the gas-phase reaction ZnH(OEt) → ZnH2 + MeCHO; PBE0-D3(BJ) (remark: not checked against measurements); reaction enthalpy at 298 K: 110.0 kJ/mol; reaction entropy at 298 K and 1 bar: 133 J/(mol K)
rutile SnO₂ (No. 136), substitutional N impurity at the O site, charge +1, spin 1, about Cs symmetry, nucleus: Sn with 5 O at 1.97 to 2.07 Å and 1 N at 2.14 Å, 2.14 Å from the atom with the most spin; HSE06 (remark: this charge is never the stable one; the isotropic part lacks core polarization); isotropic ¹¹⁹Sn hyperfine coupling a: 207 MHz; axial ¹¹⁹Sn hyperfine coupling b (A∥ = a + 2b): 3.02 MHz
Si(110), with one H on each top Si atom, etch step (*Si)(*SiH)2SiF + HF(g) → (*SiH)2SiF2 + *SiH (HF breaking the Si-Si back bond), 1.25 nm² cell; transition-state theory on RPBE//r2SCAN+rVV10 (remark: r2SCAN+rVV10 missed its lab check on barriers); log10 of the rate of crossing the barrier in s⁻¹ (from the gas at 1 Torr, per free site, 25 °C): -26.6; log10 of the rate of crossing the barrier in s⁻¹ (from the gas at 1 Torr, per free site, 250 °C): -13.8; log10 of the rate of crossing the barrier in s⁻¹ (from the gas at 1 Torr, per free site, 600 °C): -6.9
clean (0001) facet of Ru, reaction AcOH → C2H3O2* + H* (by C-H scission; AcOH = acetic acid), slab cell with a surface area of 1.01 nm²; rev-vdW-DF2//r2SCAN+rVV10 (remark: r2SCAN+rVV10 missed its lab check on barriers); activation barrier (from the adsorbed state): 0.51 eV; transition-state energy (relative to the separated reactants): -0.41 eV
the gas-phase dissociation Hf(NMe2)2(OH)⁻ → Hf(NMe2)(OH)⁻ + NMe2; ωB97M-V//ωB97X-D3(BJ) (remark: not checked against measurements); dissociation energy at 0 K: 3.84 eV
non-crystalline InGaZnO₄, O atom (bonded to 1 In and 2 Zn; to 1 In and 3 Zn without the defect; 3.34 Å from the defect) at interstitial H (charge -1; as a hydroxyl; nearest metals Zn at 2.3 Å, Ga at 2.4 Å, Zn at 2.6 Å, Ga at 2.7 Å and Zn at 2.7 Å); LAK on r2SCAN geometries (remark: such values missed their lab check; a learned potential made the glass; the structure isn't a minimum in HSE06; it may ionize in a larger cell; metals trap two of the electrons, and in HSE06 such forms are almost never as stable as charge +1; includes a lasting rearrangement of the glass); quadrupole coupling C_Q of ¹⁷O: 2.79 MHz
an SnS-type monolayer of GeS, at +2% strain along the armchair axis with the other axis held, uniform polarization reversal at fixed lattice; r2SCAN (remark: not checked against measurements); switching barrier: 751.26 meV per 4-atom cell
amorphous Ga-Zn-O with Ga:Zn = 1:1, Ga atom (neighbours O at 1.83, 1.86 and 1.97 Å; nearest metal Zn at 2.68 Å; 1.58 Å from the defect) with the most spin in its sphere at an O vacancy (charge +1; the missing O was bonded to 1 Ga and 2 Zn; nearest metals Ga at 1.6 Å, Zn at 1.8 Å, Zn at 2.3 Å, Ga at 3.1 Å and Ga at 3.5 Å); LAK on r2SCAN geometries (remark: not checked against measurements; a learned potential made the glass; the isotropic part lacks core polarization; this form is never the stable one in HSE06); isotropic ⁶⁹Ga hyperfine coupling: 2122 MHz; principal ⁶⁹Ga hyperfine value (smallest in size): 2044 MHz; principal ⁶⁹Ga hyperfine value (middle in size): 2044 MHz; principal ⁶⁹Ga hyperfine value (largest in size): 2280 MHz
amorphous SiO₂ with 4.1 OH/nm², reaction [C7H17NO2Si]H* + Ru(EtCp)2 → [C7H17NO2Si]Ru(EtCp)* + EtCpH (Ru(EtCp)2 = bis(ethylcyclopentadienyl)ruthenium) at a full inhibitor layer of (3-aminopropyl)triethoxysilane (bound by APTES + H* → SiC7H18NO2* + C2H6O; 1.4 per nm²), 1.45 nm² slab cell, gas phase at 10 Pa; transition-state theory on ωB97M-V//r2SCAN+rVV10 (remark: not checked against measurements; an unconfirmed saddle; one patch of a glass that a learned potential made; the slab has a lower form; with estimated vibrations); log10 of the rate constant of the reaction from the adsorbed state in s⁻¹ (250 °C): -19.1
amorphous In-Ga oxide (In:Ga = 1:1), Ga atom (neighbours O at 1.83, 1.83, 1.84, 1.96 and 2.25 Å; nearest metal In at 2.95 Å; 3.95 Å from the defect) at interstitial H (charge 0; as H on metal; nearest metals In at 1.9 Å, Ga at 2.3 Å, In at 2.5 Å, Ga at 2.9 Å and In at 3.1 Å); LAK on r2SCAN geometries (remark: a learned potential made the glass; the structure isn't a minimum in HSE06; the isotropic part lacks core polarization; this form is never the stable one in HSE06); isotropic ⁶⁹Ga hyperfine coupling: -32.6 MHz; principal ⁶⁹Ga hyperfine value (smallest in size): -27.2 MHz; principal ⁶⁹Ga hyperfine value (middle in size): -34.8 MHz; principal ⁶⁹Ga hyperfine value (largest in size): -35.9 MHz
surface step IrF₆* + H* → IrF₅* + HF* on the Al/Ir-terminated (110) face of IrAl; RPBE//rev-vdW-DF2 (remark: this method puts whole depositions too far uphill; the surface itself rearranges); reaction energy (each species adsorbed separately): -1.38 eV
an isolated pair of neutral La and W atoms, lowest electronic state found, relative to the separate atoms; scalar-relativistic PBE0 (remark: not checked against measurements; lacks spin-orbit coupling, which matters here); interaction energy (1.8 Å apart): 3.463 eV; interaction energy (2 Å apart): -1.570 eV; interaction energy (2.2 Å apart): -2.878 eV
am-Ni₆₀Nb₄₀, spin polarization off, neighbour list from summed covalent radii with a 0.45 Å margin; r2SCAN (remark: a learned potential made the glass); mean Nb-Nb distance: 3.10 Å; mean Nb-Ni distance: 2.71 Å; mean Ni-Ni distance: 2.53 Å
CH3I adsorbed on W(110); rev-vdW-DF2 (remark: this method missed its lab check); adsorption energy (negative if bound): -1.23 eV; formation energy (against CH4(g), HI(g) and H2(g)): -0.58 eV
GaSb (No. 216), slip by 1/2[11̄0] on the (110) plane; r2SCAN (remark: not checked against measurements); unstable stacking fault energy (also relaxed sideways): 1173 mJ/m²; fraction of the slip at the energy's maximum (also relaxed sideways): 0.5
glassy HfO₂, reaction Hf-O + HF → Hf-F + H-O of one molecule with one Hf-O bond, on average for 3 bonds taken as representative; rev-vdW-DF2 on r2SCAN+rVV10 geometries (remark: the same calculation in r2SCAN+rVV10 missed its lab check on reaction energies; a learned potential made the glass; the search is unsure in glasses with a metal; many such bonds gave no path; at some sites the attacked bond doesn't fully break); reaction energy (from the free gas and the empty glass, negative if favourable): 0.14 eV
beta-Ga₂O₃ (No. 12), H–O defect pair (Hᵢ–Oᵢ), charge -1, C1 but nearly Cs symmetry, local vibrational mode: the 2nd highest of 5, a bend or wag of H across its bond to O; HSE06 at r2SCAN's lattice; harmonic wavenumber: 1141 cm-1
In-Ga-Zn oxide (amorphous, 5:1:6 metal atomic ratio), O atom (bonded to 2 In, 1 Ga and 1 Zn; 2.82 Å from the defect) at an O vacancy holding two H (charge 0; as two H on metals; the missing O was bonded to 1 In and 3 Zn; nearest metals Zn at 1.9 Å, Zn at 1.9 Å, In at 2.1 Å, Zn at 2.2 Å and In at 3.6 Å); r2SCAN (remark: such values missed their lab check; a learned potential made the glass; the sign means little, as η is near 1); quadrupole coupling C_Q of ¹⁷O: 1.90 MHz; field-gradient asymmetry η: 0.97
Ge (No. 227), ordered alloy with titanium at a site fraction x = 1/16 on the germanium sublattice, neutral Ge₁₅Ti supercell, space group F4̄3m, uniaxial tension along [111], all other stress components relaxed; PBEsol (remark: not checked against measurements; earlier instabilities weren't tested); ideal tensile strength (first peak of the true stress): 11.7 GPa; engineering tensile strain at the peak stress: 18.8 %; change in the ideal tensile strength from the pure host's: -13.9 %
Ca-substituted wurtzite Al₀.₆₇Sc₀.₃₃N, 6.25% on cation sites, with 2.08% of N sites vacant to compensate, σ = 0, single SQS configuration, Al₂₉Sc₁₆Ca₃N₄₇; HSE06 (remark: not checked against measurements); lattice constant a: 3.319 Å; lattice constant c: 4.968 Å
Y substituting for Hf paired with an O vacancy at the 180° domain wall on (100) in polar orthorhombic (Pca2₁) Hf₀.₅Zr₀.₅O₂, with the tetragonal pattern reversed and the polar layers in register, cations ordered in planes that alternate along c, charge +1, defect at (0, 0, 0) and (-0.25, -0.25, 0.25) of the non-polar parent's cell, 3-fold O site, one defect per 51 Å² of wall, wall moving with oxygen crossing the cation plane; HSE06 on r2SCAN+rVV10 geometries (remark: not checked against measurements); barrier for the same area of wall without the defect: 0.106 eV
Ta(NtBu)(NEt2)3 adsorbed on a free monolayer of MoS2, with one top S in 16 missing, 0.72 intact molecules per nm²; r2SCAN+rVV10 (remark: the gap nearly closes, so it's sensitive to the cell and method); net Bader charge on the adsorbate: 0.04 e; vacuum level shift on adsorption: -0.32 eV
In-Ga-Zn oxide (amorphous, 1:3:2 metal atomic ratio), Zn atom (bonded to 4 O; 3.98 Å from the defect) at an O vacancy holding one H (charge -1; as H on metal; the missing O was bonded to 1 In, 1 Ga and 1 Zn; nearest metals Zn at 1.5 Å, Ga at 1.6 Å, In at 2.4 Å, Ga at 3.1 Å and Zn at 3.3 Å); LAK on r2SCAN geometries (remark: such values missed their lab check; a learned potential made the glass; the structure isn't a minimum in HSE06; metals trap two of the electrons, and in HSE06 such forms are almost never as stable as charge +1); quadrupole coupling C_Q of ⁶⁷Zn: 13.2 MHz
Mo_Si in NiSi₂(111) (Si termination, depth 1.4 Å); rev-vdW-DF2 (remark: this method missed its lab check on pure metals); substitution energy (Mo taken from solid Mo, Si returned to solid Si): 1.30 eV; segregation energy (from the like site 4.6 Å deep, negative if this site is favored): 0.46 eV